At the Boltzmann equation in PET-MAD, on a structure that the potential relaxed and DFT didn't level, SiPS (Pnma) (temperature: 300) shows a share of the lattice thermal conductivity that is tunnelling between modes at 300 K by the Boltzmann equation in a learned potential of 0.72 %, a share of the heat-carrying phonons' scattering that is by four-phonon collisions at 300 K by the Boltzmann equation in a learned potential of 7.0 %, a free path beyond which half of the heat is carried at 300 K by the Boltzmann equation in a learned potential of 63.9 nm, a lattice thermal conductivity along a at 300 K by the Boltzmann equation in a learned potential of 4.84 W/(m K), a lattice thermal conductivity along b at 300 K by the Boltzmann equation in a learned potential of 37.99 W/(m K) and a lattice thermal conductivity along c at 300 K by the Boltzmann equation in a learned potential of 9.00 W/(m K).